{"formula": "HfSiO4", "sg": "I41/amd", "case": "P on Si's site next to a vacancy of O, charge -3, C1 symmetry", "xc": "RPBE at r2SCAN's lattice", "phosphorus–oxygen bond distance in the defect center [angstrom]": 1.708}